According to r2SCAN meta-GGA, Sc2HfRh3Si3 [Amm2] has a volume per atom of 15.7 A^3/atom.
At the r2SCAN meta-GGA level, Zr2(PO4)3 [R-3c] shows a G of 33.6 GPa, an elastic modulus (E) of 89.4 GPa, a Poisson's ratio of 0.33, a theoretical density of 2.92 g/cc, an incompressibility K of 73.4 GPa and a universal anisotropy index A^U of 1.8.